{"compound": "methylated amorphous SiO2 (a model of SiOCH), with 2.8 Si-CH3 and 1.4 OH per nm²", "system": "reaction O-H* + Ru(EtCp)(NC4H4) → O-Ru(EtCp)* + pyrrole (Ru(EtCp)(NC4H4) = (ethylcyclopentadienyl)(pyrrolyl)ruthenium) at a full inhibitor layer of (dimethylamino)trimethylsilane (bound by SiMe3(NMe2) + H* → SiC3H9* + C2H7N; 0.7 per nm²), 1.45 nm² cell, gas at 10 Pa", "method": "transition-state theory on r²SCAN+rVV10", "remark": "not checked against measurements; one patch of a glass that a learned potential made; the slab may have a lower form; with estimated vibrations", "E_a for desorption of the gaseous product (Arrhenius, 250 °C) [eV]": 0.92, "log10 of the attempt frequency for desorption of the volatile product in s⁻¹ at 250 °C": 17.4, "log10(k_des/s⁻¹) of the gaseous product at 250 °C": 8.6}
{"compound": "β-Si3N4(0001) with 6.0 Cl and 6.0 NH per nm²", "system": "reaction Cl* + aniline → NHPh* + HCl, 1.50 nm² cell, gas at 10 Pa", "method": "transition-state theory on ωB97M-V//r²SCAN+rVV10", "remark": "not checked against measurements", "E_a for desorption of the gaseous product (Arrhenius, 250 °C) [eV]": 0.21, "log10(k_des/s⁻¹) of the gaseous product at 250 °C": 12.3}